First-principles data

SiTe2 [Ibam] by r²SCAN+rVV10 => CBM effective mass 0.39 m_0